Computed values

At the LDA level, CoAg4Cu3 (P3m1) (+0.75% biaxial strain in the (10-10) plane) shows a magnetic moment of 0.21 μB per atom.
According to HISS, KLiMnCl6 (P312) has a magnetic moment of 0.33 μB per atom.